Computed values

Q: What does DFT (r2SCAN) give for CHfZr (R3m)?
A: The volume per atom is 16.8 Å3/atom.